Calculated properties

formula & theory & reaction energy of the hop [eV] & hopping barrier [eV] \\
\hline
Ge hopping along O-Ge(for Si⁴⁺)-O in amorphous SiO2, model E (around 32: Si-O-Si 120° and 133°) at +1.5% strain & PET-MAD (a learned potential) & 0.340 & 0.635 \\